Computed values

HSE predicts that H48Mn8Na7PdSr8 in P1, triclinic has a formation energy of -0.25 eV per atom.